compound, space group, theory, result
LiRuAs, P4/nmm, PBEsol, electron-phonon-coupling-weighted log-average phonon energy 17.8 meV; product λ⟨ω²⟩ of EPC constant and mean square phonon frequency 100 meV²
tetragonal ScMgZr, "P4mm, no. 99", PBEsol, electron-phonon-coupling-weighted log-average phonon energy 14.7 meV; clean-limit London penetration depth 79 nm; ξ0 (clean limit) 263 nm; superconducting gap variation over the Fermi surface 150 %; product λ⟨ω²⟩ of EPC constant and mean square phonon frequency 142 meV²
cubic YRe₂, "Fd3̄m, no. 227", PBEsol, electron-phonon-coupling-weighted log-average phonon energy 12.5 meV; clean-limit London penetration depth 53 nm; ξ0 (clean limit) 46 nm; superconducting gap variation over the Fermi surface 49 %; product λ⟨ω²⟩ of EPC constant and mean square phonon frequency 186 meV²
tetragonal La₂AcIn, "P4/mmm, no. 123", PBEsol, electron-phonon-coupling-weighted log-average phonon energy 7.0 meV; clean-limit London penetration depth 73 nm; ξ0 (clean limit) 21 nm; superconducting gap variation over the Fermi surface 23 %; product λ⟨ω²⟩ of EPC constant and mean square phonon frequency 88 meV²
cubic LaDyAl₄, "F4̄3m, no. 216", PBEsol, electron-phonon-coupling-weighted log-average phonon energy 15.5 meV; clean-limit London penetration depth 76 nm; ξ0 (clean limit) 22 nm; superconducting gap variation over the Fermi surface 14 %; product λ⟨ω²⟩ of EPC constant and mean square phonon frequency 374 meV²
hexagonal Li₅Sr, "P6/mmm, no. 191", PBEsol, electron-phonon-coupling-weighted log-average phonon energy 17.2 meV; product λ⟨ω²⟩ of EPC constant and mean square phonon frequency 163 meV²
Ca3Cu2N3, I4/mmm, PBEsol, electron-phonon-coupling-weighted log-average phonon energy 30.9 meV; product λ⟨ω²⟩ of EPC constant and mean square phonon frequency 240 meV²
BeScBr, P-3m1, PBEsol, electron-phonon-coupling-weighted log-average phonon energy 25.4 meV; clean-limit London penetration depth 86 nm; ξ0 (clean limit) 216 nm; superconducting gap variation over the Fermi surface 54 %; product λ⟨ω²⟩ of EPC constant and mean square phonon frequency 658 meV²
tetragonal Zr₂Sn, "P4/nmm, no. 129", PBEsol, electron-phonon-coupling-weighted log-average phonon energy 13.3 meV; clean-limit London penetration depth 66 nm; ξ0 (clean limit) 626 nm; product λ⟨ω²⟩ of EPC constant and mean square phonon frequency 130 meV²
cubic RhIrAl₂, "Fm3̄m, no. 225", PBEsol, electron-phonon-coupling-weighted log-average phonon energy 17.7 meV; product λ⟨ω²⟩ of EPC constant and mean square phonon frequency 116 meV²
MoTc2Si, Fm-3m, PBEsol, electron-phonon-coupling-weighted log-average phonon energy 18.5 meV; clean-limit London penetration depth 53 nm; ξ0 (clean limit) 207 nm; superconducting gap variation over the Fermi surface 71 %; product λ⟨ω²⟩ of EPC constant and mean square phonon frequency 240 meV²
Nb2RuH, I4/mcm, PBEsol, electron-phonon-coupling-weighted log-average phonon energy 15.2 meV; clean-limit London penetration depth 73 nm; ξ0 (clean limit) 17 nm; superconducting gap variation over the Fermi surface 47 %; product λ⟨ω²⟩ of EPC constant and mean square phonon frequency 608 meV²
tetragonal Lu₂Hf₂TaAg₃, "P4/mmm, no. 123", PBEsol, electron-phonon-coupling-weighted log-average phonon energy 7.8 meV; clean-limit London penetration depth 60 nm; ξ0 (clean limit) 190 nm; superconducting gap variation over the Fermi surface 84 %; product λ⟨ω²⟩ of EPC constant and mean square phonon frequency 72 meV²
C40 TaGe₂, -, PBEsol, electron-phonon-coupling-weighted log-average phonon energy 16.3 meV; clean-limit London penetration depth 64 nm; ξ0 (clean limit) 230 nm; superconducting gap variation over the Fermi surface 25 %; product λ⟨ω²⟩ of EPC constant and mean square phonon frequency 181 meV²
CsCl-type ScCu, -, PBEsol, electron-phonon-coupling-weighted log-average phonon energy 10.2 meV; clean-limit London penetration depth 45 nm; ξ0 (clean limit) 1174 nm; product λ⟨ω²⟩ of EPC constant and mean square phonon frequency 109 meV²
tetragonal CaRuSi, "P4/nmm, no. 129", PBEsol, electron-phonon-coupling-weighted log-average phonon energy 18.8 meV; product λ⟨ω²⟩ of EPC constant and mean square phonon frequency 124 meV²
tetragonal InPb₂Sn₂, "I4/mmm, no. 139", PBEsol, electron-phonon-coupling-weighted log-average phonon energy 5.1 meV; clean-limit London penetration depth 35 nm; ξ0 (clean limit) 96 nm; superconducting gap variation over the Fermi surface 36 %; product λ⟨ω²⟩ of EPC constant and mean square phonon frequency 60 meV²
La2BiTe, R-3m, PBEsol, electron-phonon-coupling-weighted log-average phonon energy 10.8 meV; product λ⟨ω²⟩ of EPC constant and mean square phonon frequency 35 meV²
tetragonal LiPd₂H, "I4/mmm, no. 139", PBEsol, electron-phonon-coupling-weighted log-average phonon energy 21.5 meV; product λ⟨ω²⟩ of EPC constant and mean square phonon frequency 553 meV²
cubic NaPdH₃, "Pm3̄m, no. 221", r2SCAN, electron-phonon-coupling-weighted log-average phonon energy 92.5 meV; intrinsic London penetration depth calculated with r²SCAN 33 nm; clean-limit coherence length (r2SCAN) 5052 nm; twice the first moment of the Eliashberg function α²F(ω) in r2SCAN 5104 meV²
cubic MoRe, "Pm3̄m, no. 221", PBEsol, electron-phonon-coupling-weighted log-average phonon energy 12.8 meV; clean-limit London penetration depth 34 nm; ξ0 (clean limit) 17 nm; superconducting gap variation over the Fermi surface 31 %; product λ⟨ω²⟩ of EPC constant and mean square phonon frequency 377 meV²
hexagonal LiZnGa, "P6̄m2, no. 187", PBEsol, electron-phonon-coupling-weighted log-average phonon energy 10.7 meV; clean-limit London penetration depth 35 nm; ξ0 (clean limit) 1079 nm; superconducting gap variation over the Fermi surface 80 %; product λ⟨ω²⟩ of EPC constant and mean square phonon frequency 151 meV²
Ba3Pd, P-3m1, PBEsol, electron-phonon-coupling-weighted log-average phonon energy 5.4 meV; product λ⟨ω²⟩ of EPC constant and mean square phonon frequency 7 meV²
rhombohedral Ba₃Pd₂, "R3m, no. 160", PBEsol, electron-phonon-coupling-weighted log-average phonon energy 4.8 meV; product λ⟨ω²⟩ of EPC constant and mean square phonon frequency 7 meV²
Ba2SrSi6, P-3m1, PBEsol, electron-phonon-coupling-weighted log-average phonon energy 20.4 meV; clean-limit London penetration depth 60 nm; ξ0 (clean limit) 4734 nm; product λ⟨ω²⟩ of EPC constant and mean square phonon frequency 252 meV²
TlPb3, Pm-3m, PBEsol, electron-phonon-coupling-weighted log-average phonon energy 5.3 meV; clean-limit London penetration depth 34 nm; ξ0 (clean limit) 185 nm; superconducting gap variation over the Fermi surface 32 %; product λ⟨ω²⟩ of EPC constant and mean square phonon frequency 40 meV²
tetragonal BaOs₂P₂, "I4/mmm, no. 139", PBEsol, electron-phonon-coupling-weighted log-average phonon energy 14.1 meV; product λ⟨ω²⟩ of EPC constant and mean square phonon frequency 144 meV²
tetragonal PdCuH, "P4/mmm, no. 123", r2SCAN, electron-phonon-coupling-weighted log-average phonon energy 36.5 meV; intrinsic London penetration depth calculated with r²SCAN 38 nm; clean-limit coherence length (r2SCAN) 1559 nm; relative spread of the superconducting gap Δk across the Fermi surface in r2SCAN 163 %; twice the first moment of the Eliashberg function α²F(ω) in r2SCAN 1278 meV²
Zr2TiTaP2, Immm, PBEsol, electron-phonon-coupling-weighted log-average phonon energy 21.5 meV; product λ⟨ω²⟩ of EPC constant and mean square phonon frequency 233 meV²; Bc(0 K) 0 mT
tetragonal ZrRu₂Si₂, "I4/mmm, no. 139", PBEsol, electron-phonon-coupling-weighted log-average phonon energy 13.7 meV; clean-limit London penetration depth 47 nm; ξ0 (clean limit) 1759 nm; product λ⟨ω²⟩ of EPC constant and mean square phonon frequency 161 meV²
tetragonal Zr₂NbCuZn₂, "P4/mmm, no. 123", PBEsol, electron-phonon-coupling-weighted log-average phonon energy 13.3 meV; clean-limit London penetration depth 51 nm; ξ0 (clean limit) 150 nm; superconducting gap variation over the Fermi surface 44 %; product λ⟨ω²⟩ of EPC constant and mean square phonon frequency 163 meV²
orthorhombic BaSn, "Cmcm, no. 63", PBEsol, electron-phonon-coupling-weighted log-average phonon energy 8.1 meV; product λ⟨ω²⟩ of EPC constant and mean square phonon frequency 18 meV²